Q: What does vdW-DF-C09 give for 1T-PtSe2 in P-3m1, trigonal (+2.4% equibiaxial strain in (0001))?
A: The density of states within about 0.2 eV of the Fermi level is 0.260 states/eV per atom, the energy relative to the unstrained cell is 11.72 meV/atom and the mean in-plane stress, positive in tension is 3.726 GPa.

Q: What does LDA give for tetragonal Sr2FeTaO6 in P4/mmm, tetragonal?
A: The density of states within about 0.2 eV of the Fermi level is 0.269 states/eV per atom, the spin polarisation near the Fermi level is -43.01 % and the largest spin moment on one atom is 3.112 μB.

Task: estimate the PBEsol result for orthorhombic AuAg3In3Ga in Amm2, orthorhombic.
Answer: density of states within about 0.2 eV of the Fermi level 0.323 states/eV per atom

Task: estimate the PBEsol result for orthorhombic ordered Hf0.25Zr0.5Ti0.25N in Pmm2, orthorhombic (+2% equibiaxial strain in (001)).
Answer: density of states within about 0.2 eV of the Fermi level 0.306 states/eV per atom, energy relative to the unstrained cell 15.37 meV/atom and mean in-plane stress, positive in tension 10.83 GPa

Task: estimate the RPBE result for orthorhombic Ru5Ir3Ag2 in Cmmm, orthorhombic.
Answer: density of states within about 0.2 eV of the Fermi level 1.260 states/eV per atom, spin polarisation near the Fermi level -0.52 % and largest spin moment on one atom 0.645 μB

Q: What does PBE give for trigonal LiAgGa2Si2 in P-3m1, trigonal?
A: The density of states within about 0.2 eV of the Fermi level is 0.208 states/eV per atom.

Task: estimate the PBEsol result for rhombohedral InSn in R-3m, rhombohedral.
Answer: density of states within about 0.2 eV of the Fermi level 0.474 states/eV per atom, mean Fermi velocity 13.26 10⁵ m/s and energy relative to the C2/m structure 1.73 meV/atom

Q: What does WC give for hexagonal WNbCN in P-6m2, hexagonal?
A: The density of states within about 0.2 eV of the Fermi level is 0.456 states/eV per atom and the mean Fermi velocity is 5.005 10⁵ m/s.

Task: estimate the RPBE result for 1T-PdTe2 (+3.6% equibiaxial strain in (0001)).
Answer: density of states within about 0.2 eV of the Fermi level 0.507 states/eV per atom, mean Fermi velocity 5.915 10⁵ m/s, energy relative to the unstrained cell 20.86 meV/atom and mean in-plane stress, positive in tension 3.415 GPa

Q: What does r²SCAN+rVV10 give for HgGeNP in P-6m2 (remark: doubtful: the k-mesh, or the interpolation on it, may be too coarse)?
A: The density of states within about 0.2 eV of the Fermi level is 0.815 states/eV per atom and the mean Fermi velocity is 3.243 10⁵ m/s.

Task: estimate the PBEsol result for monoclinic Ge5C3 in Pm, monoclinic.
Answer: density of states within about 0.2 eV of the Fermi level 0.110 states/eV per atom

Q: What does PBE give for HfMnPb2Si2 in C2/m?
A: The density of states within about 0.2 eV of the Fermi level is 0.593 states/eV per atom, the spin polarisation near the Fermi level is -29.77 % and the largest spin moment on one atom is 3.703 μB.

Q: What does PBEsol give for rhombohedral SbBN2 in R3m, rhombohedral?
A: The density of states within about 0.2 eV of the Fermi level is 0.228 states/eV per atom and the mean Fermi velocity is 4.993 10⁵ m/s.

Task: estimate the BLYP result for orthorhombic CoVSe4 in Cmmm, orthorhombic (P = 2.5 GPa).
Answer: density of states within about 0.2 eV of the Fermi level 1.052 states/eV per atom

Task: estimate the optB86b-vdW result for hexagonal Sn2CGe in P63mc, hexagonal ((0001)-plane biaxial strain: +2%, cell clamped out of plane).
Answer: density of states within about 0.2 eV of the Fermi level 0.190 states/eV per atom

Task: estimate the PBEsol result for rocksalt TiC in Fm-3m, cubic.
Answer: density of states within about 0.2 eV of the Fermi level 0.150 states/eV per atom, elastic constant C11 556.3 GPa, elastic constant C12 121.7 GPa and elastic constant C44 171.1 GPa
In the lab, it shows a C11 of 500 GPa (NaCl structure), a C12 of 113 GPa (NaCl structure) and a C44 of 175 GPa (NaCl structure).